Calculated properties

- ordered Ga0.75Al0.25P (space group P-43m, cubic), point defect Co_Ga, an ordered alloy: DD-RSH-CAM (remark: this method missed its lab check on levels) ZPL of the conduction-band-to-defect transition (initial charge state 0) 2.15 eV, structural relaxation energy after a defect of charge 0 captures an electron 0.13 eV, ⟨ħω⟩ (e⁻ capture, initial q = 0) 35 meV, Huang–Rhys factor (lower bound) for electron capture in the 0 charge state 3.6, classical electron capture barrier ΔE_b (initial charge 0) 8.03 eV, vertical emission energy for radiative electron capture by the 0 state 2.02 eV